Formula; Case; Method; Remark; Result
pristine m-ZrO2(-111); ordered monolayer of the thiol C11H25NS (R-SH → RS* + H*, R = 11-aminoundecyl, H* on a surface anion), packing density 2.25 molecules/nm², 1 per supercell; optB88-vdW on rev-vdW-DF2 geometries; "this kind of calculation missed its lab check; such changes were mostly too negative"; Φ_coated − Φ_uncoated (step in E_vac at zero band bending) -1.38 eV
pristine Al(111); ordered monolayer of the sulfonic acid C4H10O3S (R-SO3H → RSO3* + ½ H2, R = butyl), packing density 4.15 molecules/nm², 2 per supercell; BEEF-vdW on rev-vdW-DF2 geometries; "this kind of calculation missed its lab check; such changes were mostly too negative; a thicker slab binds a little more weakly"; ΔWF upon coating -0.82 eV
bare rutile SnO2(110); ordered monolayer of the carboxylic acid C12H24O2 (R-COOH → RCOO* + H*, R = undecyl, H* on a surface anion), packing density 2.33 molecules/nm², 1 per supercell; rev-vdW-DF2; "this kind of calculation missed its lab check; sensitive to the slab's thickness; such changes were mostly too negative"; Φ_coated − Φ_uncoated (step in E_vac at zero band bending) -1.98 eV
bare α-Al2O3(1-102); ordered monolayer of the phosphonic acid C18H39O3P (R-PO(OH)2 → RPO3H* + H*, R = octadecyl, H* on a surface anion), 2.74 molecules per nm², 2 per cell; optB88-vdW on rev-vdW-DF2 geometries; "this kind of calculation missed its lab check; such changes were mostly too negative; protons moved, so the layer isn't quite the equation's product"; Φ_coated − Φ_uncoated (step in E_vac at zero band bending) -0.31 eV
bare tetragonal W2N(001), of the β-Mo2N type; ordered monolayer of the thiol C12H26S (R-SH → RS* + ½ H2, R = dodecyl), packing density 3.64 molecules/nm², 2 per supercell; r²SCAN+rVV10 on rev-vdW-DF2 geometries; "this kind of calculation missed its lab check; such changes were mostly too negative"; ΔWF upon coating -0.80 eV
unfunctionalized GaN(10-10); ordered monolayer of the carboxylic acid C12H24O3 (R-COOH → RCOO* + H*, R = 11-hydroxyundecyl, H* on a surface anion), packing density 3.04 molecules/nm², 1 per supercell; r²SCAN+rVV10 on rev-vdW-DF2 geometries; "this kind of calculation missed its lab check; such changes were mostly too negative"; Φ_coated − Φ_uncoated (step in E_vac at zero band bending) -1.05 eV
unfunctionalized NiAl(110); ordered monolayer of the carboxylic acid C13H10O2 (R-COOH → RCOO* + ½ H2, R = biphenyl-4-yl), packing density 4.33 molecules/nm², 2 per supercell; rev-vdW-DF2; "this kind of calculation missed its lab check; such changes were mostly too negative"; ΔWF upon coating -2.05 eV
bare Cu(110); ordered monolayer of the phosphonic acid C10H6F17O3P (R-PO(OH)2 → RPO3H* + ½ H2, R = 1H,1H,2H,2H-perfluorodecyl), 3.72 molecules per nm², 2 per cell; r²SCAN+rVV10 on rev-vdW-DF2 geometries; "this kind of calculation missed its lab check; such changes were mostly too negative; a thicker slab binds a little more weakly"; ΔWF upon coating 1.01 eV
bare rutile TiO2(110); ordered monolayer of the phosphonic acid C4H11O3P (R-PO(OH)2 → RPO3H* + H*, R = butyl, H* on a surface anion), 2.61 molecules per nm², 1 per cell; BEEF-vdW on rev-vdW-DF2 geometries; "this kind of calculation missed its lab check; sensitive to the slab's thickness; such changes were mostly too negative"; Φ_coated − Φ_uncoated (step in E_vac at zero band bending) -1.12 eV
pristine (10-10) surface of wurtzite ZnO; ordered monolayer of the sulfonic acid C6H6O3S (R-SO3H → RSO3* + H*, R = phenyl, H* on a surface anion), packing density 2.39 molecules/nm², 2 per supercell; r²SCAN+rVV10 on rev-vdW-DF2 geometries; "this kind of calculation missed its lab check; such changes were mostly too negative"; Φ_coated − Φ_uncoated (step in E_vac at zero band bending) -0.63 eV
pristine Pt(111); ordered monolayer of the alcohol C12H26O (R-OH → RO* + ½ H2, R = dodecyl), packing density 4.28 molecules/nm², 2 per supercell; optB88-vdW on rev-vdW-DF2 geometries; "this kind of calculation missed its lab check; such changes were mostly too negative; noisy by about 0.05 eV"; ΔWF upon coating -1.01 eV
bare β-Ga2O3(010); ordered monolayer of the thiol C8H18S (R-SH → RS* + H*, R = octyl, H* on a surface anion), 4.37 molecules per nm², 3 per cell; optB88-vdW on rev-vdW-DF2 geometries; "this kind of calculation missed its lab check; such changes were mostly too negative"; Φ_coated − Φ_uncoated (step in E_vac at zero band bending) -1.44 eV
bare β-Mo2N(001); ordered monolayer of the phosphonic acid C8H19O3P (R-PO(OH)2 → RPO3H* + ½ H2, R = octyl), packing density 3.69 molecules/nm², 2 per supercell; r²SCAN+rVV10 on rev-vdW-DF2 geometries; "this kind of calculation missed its lab check; r2SCAN+rVV10's magnetism here may be an artefact; such changes were mostly too negative; protons moved, so the layer isn't quite the equation's product"; ΔWF upon coating -1.01 eV
bare tetragonal SrTiO3(001), SrO-ended; ordered monolayer of the amine C12H27N (R-NH2 → RNH2*, R = dodecyl), packing density 3.3 molecules/nm², 1 per supercell; r²SCAN+rVV10 on rev-vdW-DF2 geometries; "this kind of calculation missed its lab check; such changes were mostly too negative"; Φ_coated − Φ_uncoated (step in E_vac at zero band bending) 0.27 eV
bare Rh(111); ordered monolayer of the alkyne C14H26 (R-C≡CH → RCC* + ½ H2, R = dodecyl), 4.6 molecules per nm², 2 per cell; BEEF-vdW on rev-vdW-DF2 geometries; "this kind of calculation missed its lab check; such changes were mostly too negative"; ΔWF upon coating -1.29 eV
bare hexagonal La2O3(0001); ordered monolayer of the sulfonic acid C6H6O3S (R-SO3H → RSO3* + H*, R = phenyl, H* on a surface anion), 2.99 molecules per nm², 2 per cell; rev-vdW-DF2; "this kind of calculation missed its lab check; such changes were mostly too negative; includes a rearrangement of the surface"; Φ_coated − Φ_uncoated (step in E_vac at zero band bending) -1.69 eV
bare Ir(111); ordered monolayer of the thiol C2H6S (R-SH → RS* + ½ H2, R = ethyl), 3.93 molecules per nm², 1 per cell; optB88-vdW on rev-vdW-DF2 geometries; "this kind of calculation missed its lab check; such changes were mostly too negative; noisy by about 0.05 eV"; ΔWF upon coating -1.96 eV
pristine Au(111); ordered monolayer of the carboxylic acid C11H5F17O2 (R-COOH → RCOO* + ½ H2, R = 1H,1H,2H,2H-perfluorodecyl), packing density 2.75 molecules/nm², 1 per supercell; optB88-vdW on rev-vdW-DF2 geometries; "this kind of calculation missed its lab check; such changes were mostly too negative; noisy by about 0.05 eV; without the herringbone reconstruction"; ΔWF upon coating 0.25 eV